intermetallic Ti2NiRh2 (Cmc21, orthorhombic) by r²SCAN -> average atomic basin volume of titanium from Bader analysis 9.5 Å³, average atomic basin volume of nickel from Bader analysis 14.3 Å³, average atomic basin volume of rhodium from Bader analysis 18.5 Å³
potassium indium bismuth oxide K2InBiO (P21/m, monoclinic) by r2SCAN+rVV10 -> average atomic basin volume of potassium from Bader analysis 23.1 Å³, average atomic basin volume of indium from Bader analysis 23.6 Å³, average atomic basin volume of bismuth from Bader analysis 56.9 Å³, average atomic basin volume of oxygen from Bader analysis 20.5 Å³
YMg4Pt (Pmma) by r²SCAN -> average atomic basin volume of yttrium from Bader analysis 21.8 Å³, average atomic basin volume of magnesium from Bader analysis 14.0 Å³, average atomic basin volume of platinum from Bader analysis 54.0 Å³
intermetallic CaAg4Ga (F-43m, cubic) by r²SCAN -> average atomic basin volume of calcium from Bader analysis 14.1 Å³, average atomic basin volume of silver from Bader analysis 20.4 Å³, average atomic basin volume of gallium from Bader analysis 23.7 Å³
K2Na4Ge2O7 (P21, monoclinic) by r²SCAN -> average atomic basin volume of potassium from Bader analysis 20.2 Å³, average atomic basin volume of sodium from Bader analysis 8.9 Å³, average atomic basin volume of germanium from Bader analysis 8.4 Å³, average atomic basin volume of oxygen from Bader analysis 19.1 Å³
intermetallic ThMn12 (I-4m2, tetragonal) by r²SCAN -> average atomic basin volume of thorium from Bader analysis 23.8 Å³, average atomic basin volume of manganese from Bader analysis 15.6 Å³
Ni13ZnGe8 (P3121) by r²SCAN -> average atomic basin volume of nickel from Bader analysis 11.0 Å³, average atomic basin volume of zinc from Bader analysis 10.7 Å³, average atomic basin volume of germanium from Bader analysis 13.9 Å³
potassium protactinium oxide K6PaO6 (R-3, rhombohedral) by r²SCAN -> average atomic basin volume of potassium from Bader analysis 20.2 Å³, average atomic basin volume of protactinium from Bader analysis 15.8 Å³, average atomic basin volume of oxygen from Bader analysis 18.0 Å³
intermetallic BaPt3Ga2 (P6/mmm, hexagonal) by r²SCAN -> average atomic basin volume of barium from Bader analysis 23.3 Å³, average atomic basin volume of platinum from Bader analysis 22.0 Å³, average atomic basin volume of gallium from Bader analysis 12.7 Å³
intermetallic VMoCoPt (Pmmm, orthorhombic) by r²SCAN -> average atomic basin volume of vanadium from Bader analysis 9.5 Å³, average atomic basin volume of molybdenum from Bader analysis 14.1 Å³, average atomic basin volume of cobalt from Bader analysis 11.7 Å³, average atomic basin volume of platinum from Bader analysis 18.8 Å³
lanthanum iron carbide La3FeC3 (Cmcm, orthorhombic) by r²SCAN -> average atomic basin volume of lanthanum from Bader analysis 21.9 Å³, average atomic basin volume of iron from Bader analysis 14.3 Å³, average atomic basin volume of carbon from Bader analysis 16.8 Å³
C2H9B7Sb2 (Pna21, orthorhombic) by r2SCAN+rVV10 -> average atomic basin volume of boron from Bader analysis 5.8 Å³, average atomic basin volume of carbon from Bader analysis 13.6 Å³, average atomic basin volume of antimony from Bader analysis 31.8 Å³, average atomic basin volume of hydrogen from Bader analysis 9.7 Å³
Fe3GeN (P-4m2, tetragonal) by r²SCAN -> average atomic basin volume of iron from Bader analysis 10.5 Å³, average atomic basin volume of germanium from Bader analysis 16.8 Å³, average atomic basin volume of nitrogen from Bader analysis 9.0 Å³
magnesium manganese oxide Mg2Mn3O8 (C2/m, monoclinic) by r2SCAN+U -> average atomic basin volume of magnesium from Bader analysis 5.1 Å³, average atomic basin volume of manganese from Bader analysis 6.5 Å³, average atomic basin volume of oxygen from Bader analysis 12.7 Å³
Er6Zn23 (Fm-3m) by r²SCAN -> average atomic basin volume of erbium from Bader analysis 18.1 Å³, average atomic basin volume of zinc from Bader analysis 16.3 Å³
intermetallic Sc5MnRh6 (Immm, orthorhombic) by r²SCAN -> average atomic basin volume of scandium from Bader analysis 9.9 Å³, average atomic basin volume of manganese from Bader analysis 12.3 Å³, average atomic basin volume of rhodium from Bader analysis 21.9 Å³
strontium copper silicide Sr3Cu4Si2 (C2/m, monoclinic) by r²SCAN -> average atomic basin volume of strontium from Bader analysis 20.4 Å³, average atomic basin volume of copper from Bader analysis 19.3 Å³, average atomic basin volume of silicon from Bader analysis 25.8 Å³
PdTeSe (Pmn21) by r²SCAN -> average atomic basin volume of palladium from Bader analysis 18.3 Å³, average atomic basin volume of tellurium from Bader analysis 27.1 Å³, average atomic basin volume of selenium from Bader analysis 24.7 Å³
intermetallic BaPt2In2 (P4/nmm, tetragonal) by r²SCAN -> average atomic basin volume of barium from Bader analysis 26.0 Å³, average atomic basin volume of platinum from Bader analysis 28.1 Å³, average atomic basin volume of indium from Bader analysis 20.3 Å³
silver magnesium vanadium chloride AgMgVCl6 (P-31c, trigonal) by r2SCAN+U -> average atomic basin volume of silver from Bader analysis 19.8 Å³, average atomic basin volume of magnesium from Bader analysis 5.5 Å³, average atomic basin volume of vanadium from Bader analysis 9.4 Å³, average atomic basin volume of chlorine from Bader analysis 28.2 Å³
lutetium osmium boride LuOsB4 (Pbam, orthorhombic) by r²SCAN -> average atomic basin volume of lutetium from Bader analysis 11.9 Å³, average atomic basin volume of osmium from Bader analysis 15.1 Å³, average atomic basin volume of boron from Bader analysis 8.1 Å³
Li2PdTeO6 (Pnn2, orthorhombic) by r²SCAN -> average atomic basin volume of lithium from Bader analysis 2.9 Å³, average atomic basin volume of palladium from Bader analysis 10.9 Å³, average atomic basin volume of tellurium from Bader analysis 8.8 Å³, average atomic basin volume of oxygen from Bader analysis 13.0 Å³
CsTh2(PO4)3 (C2/c) by r²SCAN -> average atomic basin volume of cesium from Bader analysis 31.9 Å³, average atomic basin volume of thorium from Bader analysis 17.0 Å³, average atomic basin volume of phosphorus from Bader analysis 2.8 Å³, average atomic basin volume of oxygen from Bader analysis 14.7 Å³
CrPN3 (Amm2) by r²SCAN -> average atomic basin volume of chromium from Bader analysis 8.3 Å³, average atomic basin volume of phosphorus from Bader analysis 3.5 Å³, average atomic basin volume of nitrogen from Bader analysis 15.5 Å³